Fr2AgBiBr2Cl4 in I4/mmm by DFT (r2SCAN) → electron effective mass 0.35 m_e